ordered Hf₀.₅Ti₀.₅Si (Cmmm) by DFT-PBEsol → D(E) averaged from about 0.2 eV below to about 0.2 eV above E_F 0.541 states/eV per atom, average band velocity magnitude at E_F 3.874 10⁵ m/s
CuAlCl2Br2 (Cm), -2% uniaxial strain along [010] by PBE+D3(BJ) → unit-cell parameter a 12.08 Å, b 3.505 Å, c-axis lattice parameter 6.586 Å, ρ 3.867 g/cm³, average nearest-neighbour interatomic distance 2.404 Å, shortest Cl nearest-neighbour distance 2.280 Å